Q: What does LDA on r²SCAN geometries give for the (0001) I1 intrinsic stacking fault in hafnium (space group #194) (remark: not checked against measurements)?
A: The fault energy per unit area is 202 mJ/m².

Q: What does rev-vdW-DF2 give for tantalum(V) nitride (space group #63)?
A: The nearest-neighbor N-N distance is 2.646 Å, the minimum N-Ta distance is 1.954 Å and the nearest-neighbor Ta-Ta distance is 3.006 Å.

Q: What does r²SCAN+rVV10 give for polar o-Hf$_{0.5}$Zr$_{0.5}$O$_2$ with 6.25% of the cations replaced by Al and 1.56% of the O sites left vacant as compensation (clamped to the polar phase's (001) plane at -1% biaxial strain, in its own lowest orientation, one quasi-random Hf15Zr15Al2O63 cell)?
A: The average QTAIM atomic charge of Al is 2.60 e, the average QTAIM atomic charge of Hf is 2.73 e, the average QTAIM atomic charge of Zr is 2.68 e and the average QTAIM atomic charge of O is -1.37 e.

Q: What does harmonic transition-state theory on r²SCAN+rVV10//rev-vdW-DF2 give for the decomposition of adsorbed MoO$_2$Cl$_2$ to adsorbed MoOCl$_2$ and adsorbed O on silicon-terminated tetragonal MoSi$_2$(112) with 7.3 preadsorbed oxygen atoms per square nanometer (1.24 nm² cell) (remark: the same calculation in rev-vdW-DF2 missed its lab check on clean surfaces' barriers; the layer has a lower arrangement that the search missed; the surface itself rearranges; may include a further rebuilding of the surface; only an estimate, as no saddle converged; may be too fast, as any rise to the separated fragments isn't counted)?
A: The log10(reaction probability per collision from the gas) at 300 °C, site blocking by the layer ignored is 0.0.

Task: estimate the harmonic transition-state theory on rev-vdW-DF2 result for the reaction acac* → CH3C(O)CHC(CH2)O* + H* on Si-terminated IrSi(011) (axes b < a < c) (acac: acetylacetonate) (remark: this method missed its lab check on barriers).
Answer: decadic logarithm of the forward rate coefficient in s⁻¹ at 200 °C 10.2, decadic logarithm of the forward rate coefficient in s⁻¹ at 300 °C 10.8, decadic logarithm of the forward rate coefficient in s⁻¹ at 400 °C 11.3 and log10 of the backward rate constant in site⁻¹ s⁻¹ at 300 °C and unit coverages 7.6

Q: What does HSE06 on r²SCAN geometries give for N interstitial at the interstitial-type Frank partial dislocation in silicon (space group #227) (Burgers vector 1/3⟨111⟩, line along ⟨110⟩, fault plane (111), core structure: 5/7 ring, with every atom fourfold, one defect per 15.4 Å of line) (remark: not checked against measurements)?
A: The stable q (core site, E$_F$ − E$_V$ = E$_g$/2) is 0.00 e, the most stable charge state in the bulk with the Fermi level at mid-gap is 0.00 e, the +1/0 charge-state transition energy at the dislocation core, referenced to the bulk valence band edge is 0.47 eV, the (+1/0) transition level above the bulk valence band maximum for the defect in bulk material is 0.52 eV and the (0/-1) transition level above the bulk valence band maximum for the defect in bulk material is 0.87 eV.

Task: estimate the ωB97M-V//ωB97X-D3(BJ) result for the gas-phase dissociative electron attachment e⁻ + GeEtCl → GeCl + C2H5⁻ (remark: not checked against measurements).
Answer: 0 K thermochemical limit for the reaction 2.78 eV

Q: What does optB86b-vdW give for 1L-InSe on polar 1L-Ga$_2$Te$_3$ (α-In$_2$Se$_3$ type) (1×1 on 1×1 cells, the polar layer strained to fit, the polar layer's dipole away from InSe, which lies on its sixfold side) (remark: not checked against measurements; rough, as the gap is nearly or fully closed)?
A: The energy per unit area required to separate the layers is 20.25 meV/Å^2, the interlayer gap Δz between the interfacial atomic planes is 3.120 Å and the electrostatic potential difference (top vacuum minus bottom vacuum) is -0.806 V.

Q: What does PBEsol on HSE06 geometries give for a C self-interstitial next to an O interstitial in 4H-silicon carbide (4H polytype, charge -1, spin 1/2, about Cs symmetry)?
A: The sum of C atomic spin populations is 0.77 electrons, the sum of O atomic spin populations is 0.01 electrons and the sum of Si atomic spin populations is 0.22 electrons.

Task: estimate the ωB97M-V/SMD//B3LYP-D4 result for the fourth transition state in the aqueous cleavage of the Si-N bond of SiF3-N(SiH3)2 (a cluster model of silicon nitride) by HF with H3PO4 (3 further explicit waters, etchant at 1 mol/L, its parts already together, associative path; at this point: Si-N breaks).
Answer: IAO net charge q(Si) of the central atom 2.07 e and net atomic charge of the leaving N from IAO population analysis -1.17 e

Q: What does HSE06 on r²SCAN+rVV10 geometries give for a substrate-free Hf$_{0.5}$Zr$_{0.5}$O$_2$ film with a thickness of 6 cation layers, cut parallel to the (001) plane of the polar Pca21 crystal (polar axis c, Hf and Zr in alternate planes, with 3 H2O taken up on each face and 1 × (H⁺ taken off on the positive face and H⁺ added on the negative face) per 26 Å² cell) (remark: not checked against measurements)?
A: The surface energy per unit area (mean of both faces, relative to the crystal and free H2O at 0 K) is -0.38 J/m², the E − E$_{ref}$ (ref.: bulk monoclinic P21/c with isolated H$_2$O at 0 K) is -37.7 meV per cation and the total energy of the corresponding bulk phase relative to the bulk m-phase (P21/c) is 67.1 meV per cation.

Task: estimate the PBE0-D3(BJ)/SMD//B3LYP-D4 with no outer waters and a literature proton hydration energy result for the aqueous half-reaction [Cu(CH3S)(H2O)4]⁺ + e⁻ ⇌ [Cu(CH3S)(H2O)2] + 2 H2O (ligand, in any protonation state: methanethiolate) (remark: the same calculation in ωB97M-V/SMD missed its lab check; the method's mean absolute error on like measurements is 0.38 V).
Answer: standard redox potential (vs. SHE) 0.51 V